Formula & Method & Remark & Migration energy of the Ta–vacancy pair on Cu sites along [1$\bar{1}$0] [eV] & Migration energy of the Ta–vacancy pair on Cu sites along [11$\bar{2}$] [eV] \\
\hline
Ta diffusion along the fcc Cu Σ3[1$\bar{1}$0](111) STGB & RPBE & the same calculation in r2SCAN missed its lab check & 0.79 & 0.79 \\